Simulation summary

* Nb2GaC MAX phase, (11-20) biaxial strain, ε∥ = +2.4%, ε⊥ = 0: r2SCAN (remark: without LO-TO splitting) ω_max(Γ) 617 cm^-1
* SrPbN2 (I-42d): HSE06 computed smallest valence-to-conduction band gap at the same k-point 1.219 eV, hole effective mass (harmonic mean over directions) 0.814 mₑ
* Mg3Hf3Cu3ZnIn2 (Imm2): r2SCAN N(E) within ~0.4 eV of EF 0.312 states/eV per atom, arithmetic mean of the Voigt and Reuss shear moduli 42.67 GPa, isotropic Young's modulus in the Voigt–Reuss–Hill (VRH) scheme 111.4 GPa, maximum phonon frequency at Γ (simulation cell) 269.6 cm^-1, ΔH_mix relative to MgHfCuZn (F-43m) and MgHfCuIn (F-43m) -8.210 meV per atom, Poisson's ratio (Hill) 0.306
* MgLa4Al (P4/mmm): PET-MAD-S 1.6 (machine-learned potential) (remark: doubtful: it relaxed to a cell whose proportions differ from the given one's by over 8%) elastic stiffness coefficient c44 25.22 GPa, Poisson's ratio (Hill) 0.361
* Mg3Se2Te (Imm2): GLLB-SC computed smallest valence-to-conduction band gap at the same k-point 4.085 eV
* EuGe2 (I4/mmm): PET-OMat-S (machine-learned potential) ΔHf -0.30 eV/atom
* TiCu2Ga (P4/mmm): PET-MAD-S 1.6 (machine-learned potential) (remark: without LO-TO splitting) ω_max(Γ) 293 cm^-1
* ordered Si0.4375Ge0.5625 (P3m1): Tersoff (force field) V/N 21.4 Å^3/atom
* ordered ZnSn0.5Si0.5O3 (R3), under biaxial strain of +2.4% in the (11-20) plane: rigid-ion Morse (force field) V/N 10.1 Å^3/atom
* CaMg2Hg2 (I4/mmm): HSE06 ΔHf -0.35 eV/atom
* BaAsH (P2_1/m): PBEsol electron effective mass m* 0.40 mₑ
* YInO3 (Pnma), under biaxial strain of -0.8% in the (010) plane: PBEsol energy relative to the unstrained structure 1.223 meV per atom, direction-averaged in-plane stress σip (positive for tension) -1.911 GPa
* TiRhCu (C2/c), (010) biaxial strain, ε∥ = +4.5%, ε⊥ = 0: MACE-MPA-0 (machine-learned potential) (remark: without LO-TO splitting) ω_max(Γ) 214 cm^-1
* Cd2Zn5S5Te2 (R3m): r²SCANh+SOC computed band gap Eg 0.82 eV
* Bi2O2Se (I4/mmm), at a pressure of 10 GPa: PBEsol computed smallest valence-to-conduction band gap at the same k-point 1.558 eV
* ordered Sc0.5Ga0.5YN2 (Cmmm): LDA ΔHf -1.61 eV/atom
* perovskite KMgF3, +1.12% [001]/[110] shear strain: GLLB-SC computed smallest valence-to-conduction band gap at the same k-point 13.32 eV
* W2Ni (Cmmm): PBEsol computed band gap Eg 0.00 eV
* Mg3Mn2HgS6 (P3m1): PBEsol+DMFT (remark: not the ground state) computed band gap Eg 1.62 eV
* VNb3 (P4/mmm): PBEsol basal-plane ρλ 4.102 10⁻¹⁶ Ω m², ρλ product along [001] 3.922 10⁻¹⁶ Ω m²
* Ru4As6BiP (Cm): PBEsol incompressibility 160 GPa
* KAg2SbSe4 (I-42m): PET-OMat-S (machine-learned potential) (remark: without LO-TO splitting) ω_max(Γ) 228 cm^-1
* ZnAlAsS (R3m): CAM-B3LYP computed band gap Eg 4.95 eV
* SnO2 (Pnma), in the unit cell of TiO2: PBEsol static dielectric constant 9.1 [observed: unstrained SnO2 (cassiterite, P42/mnm): static permittivity 14 (natural mineral, dielectric-liquid separation method)]